First-principles data

At the HSE06 level, O on As's site next to a vacancy of Al in zinc-blende AlAs [F-43m] (remark: v_Al can rearrange into a lower defect) shows a complex binding energy (EF = Ev + Eg/2, energy released on pairing) of 2.33 eV, a complex binding energy (n-type limit, EF = Ec, energy released on pairing) of 1.32 eV and a complex binding energy (neutral pair from neutral constituents, energy released on pairing) of 2.69 eV.
At the HSE06 level, the S_Ge-Si_Ge associate in diamond-cubic germanium [Fd-3m] shows a complex binding energy (p-type limit, EF = Ev, energy released on pairing) of -0.05 eV, a complex binding energy (EF = Ev + Eg/2, energy released on pairing) of 0.01 eV, a complex binding energy (n-type limit, EF = Ec, energy released on pairing) of 0.05 eV and a complex binding energy (neutral pair from neutral constituents, energy released on pairing) of 0.05 eV.
At the HSE06 level, As on N's site next to a vacancy of N in wurtzite GaN [P63mc] shows a complex binding energy (p-type limit, EF = Ev, energy released on pairing) of 0.06 eV, a complex binding energy (EF = Ev + Eg/2, energy released on pairing) of 0.39 eV, a complex binding energy (n-type limit, EF = Ec, energy released on pairing) of 1.23 eV and a complex binding energy (neutral pair from neutral constituents, energy released on pairing) of 0.82 eV.
According to HSE06, N on O's site next to Ti on Zr's site in monoclinic ZrO2 [P21/c] (remark: the host may rearrange around N_O(+3)) has a complex binding energy (N_O[3+] + Ti_Zr[0] → (N_O–Ti_Zr)[3+], energy released on pairing) of 1.31 eV.
According to HSE06, the Ca_Ga-N_O associate in monoclinic gallium oxide has a complex binding energy (Ca_Ga[-] + N_O[4+] → (Ca_Ga–N_O)[3+], energy released on pairing) of 1.55 eV, a complex binding energy (Ca_Ga[-] + N_O[0] → (Ca_Ga–N_O)[-], energy released on pairing) of -0.52 eV and a complex binding energy (Ca_Ga[-] + N_O[-] → (Ca_Ga–N_O)[2-], energy released on pairing) of -0.98 eV.
At the HSE06 level, the Al_Sc-Vac_O associate in cubic scandium oxide [Ia-3] shows a complex binding energy (Al_Sc[0] + Vac_O[2+] → (Al_Sc–Vac_O)[2+], energy released on pairing) of 0.61 eV, a complex binding energy (Al_Sc[0] + Vac_O[+] → (Al_Sc–Vac_O)[+], energy released on pairing) of 0.25 eV, a complex binding energy (Al_Sc[0] + Vac_O[0] → (Al_Sc–Vac_O)[0], energy released on pairing) of 0.07 eV and a complex binding energy (Al_Sc[0] + Vac_O[-] → (Al_Sc–Vac_O)[-], energy released on pairing) of 0.06 eV.
At the HSE06 level, N on O's site next to a vacancy of Y in cubic Y2O3 [Ia-3] shows a complex binding energy (N_O[4+] + Vac_Y[0] → (N_O–Vac_Y)[4+], energy released on pairing) of 4.73 eV, a complex binding energy (N_O[2+] + Vac_Y[0] → (N_O–Vac_Y)[2+], energy released on pairing) of 5.56 eV, a complex binding energy (N_O[2+] + Vac_Y[-] → (N_O–Vac_Y)[+], energy released on pairing) of 5.39 eV, a complex binding energy (N_O[0] + Vac_Y[0] → (N_O–Vac_Y)[0], energy released on pairing) of 4.46 eV and a complex binding energy (N_O[0] + Vac_Y[3-] → (N_O–Vac_Y)[3-], energy released on pairing) of 0.08 eV.
At the HSE06 level, the Vac_Hf-H_i associate in ferroelectric orthorhombic hafnium oxide (remark: v_Hf–H_i(-5) may not be converged; v_Hf(-4) may not be converged; v_Hf can rearrange into a lower defect) shows a complex binding energy (Vac_Hf[4-] + H_i[-] → (Vac_Hf–H_i)[5-], energy released on pairing) of 0.16 eV.
At the r2SCAN level, the N_O-Si_Ga associate in InGaZnO4 (IGZO) [P2/m] (ordered alloy phase) (remark: the host may rearrange around N_O(+2)) shows a complex binding energy (N_O[2+] + Si_Ga[+] → (N_O–Si_Ga)[3+], energy released on pairing) of -0.41 eV.
At the PBE0 level, the C_Si-Hf_Si associate in β-silicon nitride [P6_3/m] shows a complex binding energy (C_Si[+] + Hf_Si[0] → (C_Si–Hf_Si)[+], energy released on pairing) of 1.05 eV, a complex binding energy (C_Si[0] + Hf_Si[0] → (C_Si–Hf_Si)[0], energy released on pairing) of 0.78 eV, a complex binding energy (C_Si[-] + Hf_Si[0] → (C_Si–Hf_Si)[-], energy released on pairing) of 1.59 eV, a complex binding energy (C_Si[2-] + Hf_Si[0] → (C_Si–Hf_Si)[2-], energy released on pairing) of 1.89 eV and a complex binding energy (C_Si[2-] + Hf_Si[-] → (C_Si–Hf_Si)[3-], energy released on pairing) of 1.94 eV.
According to r2SCAN, Pt on Si's site next to interstitial C in diamond cubic Si [Fd-3m] (remark: Pt_Si–C_i can rearrange into a lower defect) has a complex binding energy (Pt_Si[+] + C_i[0] → (Pt_Si–C_i)[+], energy released on pairing) of 1.37 eV and a complex binding energy (Pt_Si[-] + C_i[0] → (Pt_Si–C_i)[-], energy released on pairing) of 1.60 eV.
According to r2SCAN, the C_As-H_i associate in cubic boron arsenide has a complex binding energy (C_As[-] + H_i[+] → (C_As–H_i)[0], energy released on pairing) of 1.91 eV and a complex binding energy (C_As[-] + H_i[0] → (C_As–H_i)[-], energy released on pairing) of 1.40 eV.
According to PBE0, the F_O-Zn_Al associate in alpha-alumina has a complex binding energy (F_O[+] + Zn_Al[0] → (F_O–Zn_Al)[+], energy released on pairing) of 0.41 eV, a complex binding energy (F_O[+] + Zn_Al[-] → (F_O–Zn_Al)[0], energy released on pairing) of 0.85 eV and a complex binding energy (F_O[-] + Zn_Al[-] → (F_O–Zn_Al)[2-], energy released on pairing) of 0.89 eV.
At the HSE06 level, F on O's site next to interstitial H in HfZrO4 [Pc] (an ordered alloy) shows a complex binding energy (F_O[+] + H_i[+] → (F_O–H_i)[2+], energy released on pairing) of -0.09 eV, a complex binding energy (F_O[+] + H_i[-] → (F_O–H_i)[0], energy released on pairing) of 0.31 eV and a complex binding energy (F_O[-] + H_i[-] → (F_O–H_i)[2-], energy released on pairing) of 0.77 eV.
At the HSE06 level, the C_O-Na_i associate in α-quartz silica (remark: C_O–Na_i(+2) may not be converged) shows a complex binding energy (C_O[+] + Na_i[+] → (C_O–Na_i)[2+], energy released on pairing) of -0.27 eV.
At the HSE06 level, the N_O-S_O associate in zincite (zinc oxide) (remark: N_O–S_O(+4) may not be converged; N_O–S_O can rearrange into a lower defect; the host may rearrange around N_O(+3)) shows a complex binding energy (N_O[3+] + S_O[0] + h⁺ → (N_O–S_O)[4+], energy released on pairing) of 0.90 eV.
According to HSE06, the P_Si-Y_Hf associate in zircon-type hafnium silicate has a complex binding energy (P_Si[+] + Y_Hf[0] → (P_Si–Y_Hf)[+], energy released on pairing) of 0.19 eV, a complex binding energy (P_Si[+] + Y_Hf[-] → (P_Si–Y_Hf)[0], energy released on pairing) of 0.49 eV and a complex binding energy (P_Si[-] + Y_Hf[-] → (P_Si–Y_Hf)[2-], energy released on pairing) of 0.00 eV.
According to HSE06, the N_O-Si_Ge associate in argutite (germanium dioxide) has a complex binding energy (N_O[0] + Si_Ge[0] → (N_O–Si_Ge)[0], energy released on pairing) of 0.07 eV and a complex binding energy (N_O[-] + Si_Ge[0] → (N_O–Si_Ge)[-], energy released on pairing) of -0.13 eV.
At the HSE06 level, the Be_C-O_C associate in cubic diamond (carbon) shows a complex binding energy (p-type limit, EF = Ev, energy released on pairing) of 4.34 eV, a complex binding energy (EF = Ev + Eg/2, energy released on pairing) of 4.83 eV, a complex binding energy (n-type limit, EF = Ec, energy released on pairing) of 1.61 eV and a complex binding energy (neutral pair from neutral constituents, energy released on pairing) of 6.43 eV.
According to HSE06, the Mg_B-Vac_B associate in BN (boron nitride) [F-43m] (remark: Mg_B–v_B(0) can rearrange into a lower defect; Mg_B–v_B can rearrange into a lower defect) has a complex binding energy (neutral pair from neutral constituents, energy released on pairing) of 1.27 eV.
According to HSE06, the B_Si-H_i associate in sinoite (disilicon dinitride oxide) has a complex binding energy (p-type limit, EF = Ev, energy released on pairing) of 0.35 eV, a complex binding energy (EF = Ev + Eg/2, energy released on pairing) of 1.57 eV and a complex binding energy (neutral pair from neutral constituents, energy released on pairing) of 4.89 eV.
According to HSE06, Te on As's site next to a vacancy of As in CuAu-I ordered InGaAs2 [P-4m2] (an ordered alloy) has a complex binding energy (p-type limit, EF = Ev, energy released on pairing) of -0.01 eV, a complex binding energy (EF = Ev + Eg/2, energy released on pairing) of -0.01 eV, a complex binding energy (n-type limit, EF = Ec, energy released on pairing) of 0.06 eV and a complex binding energy (neutral pair from neutral constituents, energy released on pairing) of 0.06 eV.
According to r2SCAN, the Mg_In-O_P associate in zinc blende indium phosphide [F-43m] has a complex binding energy (Mg_In[-] + O_P[+] → (Mg_In–O_P)[0], energy released on pairing) of 0.87 eV.
At the HSE06 level, the Be_Ga-Te_Sb associate in zinc blende gallium antimonide [F-43m] shows a complex binding energy (Be_Ga[-] + Te_Sb[+] → (Be_Ga–Te_Sb)[0], energy released on pairing) of 0.34 eV.